Simulation summary

AlNi2P (P21/c) | hybrid DFT (HSE06) | calculated electronic band gap 0.0 eV
RbK2Bi (P-6m2) | DFT (r2SCAN) | calculated electronic band gap 0.3 eV